TaP [I4_1md], freestanding [100]-oriented nanowire, 1.2 nm in diameter,, 24 atoms per repeat, as Ta12P12, in a competing spin state with moments of up to 0.29 μB that sum to 0.01 μB / RPBE on rescaled r2SCAN geometries (remark: not checked against measurements; functionals differ widely on its moments; another spin state competes) / Sharvin conductance per unit area for current along the wire axis at 300 K 0.342 ×10¹⁵ S/m²